First-principles data

Formula	Symmetry	Case	Method	Remark	Result
AuCuSnSb	P3m1	-	GGA-PBEsol	-	density of states within about 0.2 eV of the Fermi energy 0.416 states/eV per atom; average v$_{F}$ 8.004 10⁵ m/s
PbGe$_{5}$C$_{2}$	No. 156	-	r2SCAN+rVV10	-	density of states within about 0.2 eV of the Fermi energy 0.331 states/eV per atom
CdGa2SnO6	P-6m2	at 9 GPa	GGA-PBE	-	density of states within about 0.2 eV of the Fermi energy 0.103 states/eV per atom
Sn$_{2}$Pb$_{3}$Si$_{3}$	No. 6	-	LDA	-	density of states within about 0.2 eV of the Fermi energy 0.162 states/eV per atom
PtCo$_{3}$Si$_{4}$	No. 146	-	r²SCAN	-	density of states within about 0.2 eV of the Fermi energy 0.413 states/eV per atom
ZrNbC$_{2}$	No. 166	-	LDA	-	density of states within about 0.2 eV of the Fermi energy 0.322 states/eV per atom; average v$_{F}$ 6.210 10⁵ m/s
ZrTi$_{2}$VSi$_{4}$	No. 47	-	LDA	-	density of states within about 0.2 eV of the Fermi energy 0.581 states/eV per atom
PdPb$_{2}$	No. 140	under 1.5 GPa	RPBE	-	density of states within about 0.2 eV of the Fermi energy 0.480 states/eV per atom
Cu$_{7}$Al	No. 166	-	r2SCAN+rVV10	-	density of states within about 0.2 eV of the Fermi energy 0.287 states/eV per atom
TiTaSi2	P-6m2	-2.4% biaxial strain in the (010) plane	LDA	-	density of states within about 0.2 eV of the Fermi energy 0.517 states/eV per atom; average v$_{F}$ 5.431 10⁵ m/s
Cr$_{2}$AlB$_{2}$	No. 65	+0.5% biaxial strain parallel to (100)	GGA-PBEsol	-	density of states within about 0.2 eV of the Fermi energy 0.484 states/eV per atom; energy difference ΔE with respect to the unstrained lattice 0.732 meV/atom; mean in-plane stress (negative in compression) 2.593 GPa
Ta$_{2}$Nb$_{3}$As$_{5}$	No. 166	-	LDA	-	density of states within about 0.2 eV of the Fermi energy 0.804 states/eV per atom
tetragonal Sr2NbHfO6	#123	pressure: 8 GPa	r²SCAN	-	density of states within about 0.2 eV of the Fermi energy 0.225 states/eV per atom
NbWGeSi$_{3}$	No. 38	+3.6% biaxial strain parallel to (100), zero out-of-plane strain	rev-vdW-DF2	-	density of states within about 0.2 eV of the Fermi energy 0.294 states/eV per atom
InGa	Aem2	+1.2% uniaxial strain along [001]	LDA	-	density of states within about 0.2 eV of the Fermi energy 0.213 states/eV per atom; energy difference ΔE with respect to the unstrained lattice 0.575 meV/atom; uniaxial normal stress (compression negative) 0.738 GPa
TaSi2	Fddd	-	GGA-PBE	-	density of states within about 0.2 eV of the Fermi energy 0.285 states/eV per atom
SnP$_{3}$	No. 166	under 8 GPa	GGA-PBEsol	-	density of states within about 0.2 eV of the Fermi energy 0.183 states/eV per atom
NiCo$_{2}$Ge$_{2}$	No. 156	-	LDA	-	density of states within about 0.2 eV of the Fermi energy 0.820 states/eV per atom
AuCu$_{2}$AsSe$_{3}$S	No. 8	[001] axis strained uniaxially by -1.5%	GGA-PBE	-	density of states within about 0.2 eV of the Fermi energy 0.516 states/eV per atom; energy difference ΔE with respect to the unstrained lattice 0.294 meV/atom; uniaxial normal stress (compression negative) -0.292 GPa
Fe$_{6}$PtNi	No. 123	-1.5% biaxial strain parallel to (110)	LDA	-	density of states within about 0.2 eV of the Fermi energy 1.058 states/eV per atom; near-E$_{F}$ spin polarization -52.88 %; largest local magnetic moment (spin contribution) 2.640 μ_B
Ge$_{3}$C	No. 31	-	r2SCAN+rVV10	-	density of states within about 0.2 eV of the Fermi energy 0.059 states/eV per atom
FePtB$_{2}$	No. 26	using the FeNiB$_{2}$ cell parameters	WC	doubtful: the average over energy may be far from the value at the Fermi level itself, and can even change the other way	density of states within about 0.2 eV of the Fermi energy 0.238 states/eV per atom
NbTaAl$_{6}$	No. 123	under 16 GPa	r²SCAN	-	density of states within about 0.2 eV of the Fermi energy 0.121 states/eV per atom
HfNb	No. 11	-	GGA-PBEsol	-	density of states within about 0.2 eV of the Fermi energy 1.343 states/eV per atom; average v$_{F}$ 2.977 10⁵ m/s